DFT results

With GGA-PBEsol, we obtain for LiIrGa2 (I4/mmm, No. 139) (under +1.5% of biaxial strain in the (001) plane) a D(E) averaged from about 0.4 eV below to about 0.4 eV above EF of 0.387 states/eV per atom.
Calculations on W2TiMoSe8 (Pmm2, No. 25) with PBE+rVV10L (remark: doubtful: it includes the strain energy of another functional's geometry) yield a WMoSe4–WTiSe4 mixing energy (Pmma endmembers as reference) of 2.255 meV/atom.
With GGA-PBEsol, we obtain for a thin (110)-oriented layer of NiAl (about 8 Å thick, with Si for the outermost Al) a WF of 5.04 eV.
With GGA-PBEsol, we obtain for the (11-20) surface of SnGeSi (P3m1, No. 156) (4.2 Å film, hydrogen-capped) an E_surf with the bulk solid and H2 molecules as reference states of 0.263 J/m2.
With r²SCAN, we obtain for the (001) surface of MoCo2B4 (Immm, No. 71) (18.5 Å film) a nearest-neighbor distance averaged over all atoms of 1.924 Å, a separation of the film's two opposite outermost atomic planes of 16.76 Å and a shortest interatomic contact of 1.783 Å.
Calculations on the (010) surface of Al3As2Sb (Imm2) (18.6 Å film) with PET-OMat-S (machine-learned potential) yield a surface formation energy of 0.71 J/m2.
Calculations on Ta3GeO8 (I-42m, No. 121) with GGA-PBE yield an E_form of -2.29 eV per atom.
Calculations on Pb substituting for Mg in Mg2WB6 (P6/mmm) (1 in 8) with PET-OMat-S (machine-learned potential) yield a substitution energy E_sub of 3.73 eV.
Calculations on a 2D form of CoNiAsI (P3m1, No. 156) (2 layers) with DFT-LDA yield a cleavage energy of 0.35 J/m2.
Calculations on the (100) surface of monoclinic Ga2O3 (6.0 Å film) with GGA-PBEsol yield a surface formation energy of 0.55 J/m2.
With GGA-PBEsol, we obtain for a Cd-on-Mg substitution (Cd_Mg) in cubic Laves phase Mg2La (1 in 16) a D(E) averaged from about 0.4 eV below to about 0.4 eV above EF of 0.973 states/eV per atom.
Calculations on a Hf-on-Zr substitution (Hf_Zr) in ordered Zr0.5Ti0.5S1.5Se0.5 (P3m1, No. 156) (1 in 4) with r2SCAN+D3(BJ) yield a unit cell dimension a of 3.575 Å, a c-axis length of 11.71 Å, a mean dopant-site bond length (CN = 6) of 2.521 Å and a ΔV/V (per-atom volumes) of -0.271 %.
With r²SCAN, we obtain for Ti5VC6 (C2/m, No. 12) a calculated band-gap energy of 0.00 eV.
With GFN1-xTB (tight binding), we obtain for a Sb-on-Ge substitution (Sb_Ge) (site 1 of 3) in ordered Ge0.375Si0.625 (Pmm2, No. 25) (1 in 12) a calculated widest DOS gap near the Fermi level EF of 0.312 eV and a calculated highest occupied to lowest unoccupied eigenvalue gap of 0.000 eV.
With vdW-DF, we obtain for a neutral Cd vacancy (V_Cd) (site 1 of 6) in Cd3SSe2 (Cm, No. 8) (36-atom cell) (remark: doubtful: the moment doesn't fit the electron count, so bands are partly filled on this k-mesh) a total spin moment ms of the cell of 0.974 μB and a maximum site-projected spin moment of 0.196 μB.
With GGA-PBE, we obtain for the (100) surface of tetragonal ZrO2 (9.1 Å film) a nearest-neighbor distance averaged over all atoms of 2.059 Å, a separation of the film's two opposite outermost atomic planes of 7.372 Å and a shortest interatomic contact of 2.009 Å.